Simulation summary

DFT (PBEsol) run on Nb2WO8 [#8] finished: cell volume per atom = 14 Å3/atom